Computed values

formula; case; theory; remark; harmonic wavenumber (intensity-weighted mean) [cm-1]; anharmonic wavenumber (Morse estimate) [cm-1]; harmonic wavenumber with D in place of H [cm-1]
amorphous SiO2 with 4.1 OH/nm²; band of the symmetric C-H stretch of CH3 bonded to Si (2 modes per cell) at the reacting site after the step O-H* + SiMe3(NC4H8) → O-SiMe2(NC4H8)* + CH4, supercell cross-section 1.5 nm²; r²SCAN+rVV10; "such values missed their lab check in r2SCAN+rVV10; one small patch, and a learned potential made the glass; the product may have lower forms"; 3021; 2895; 2171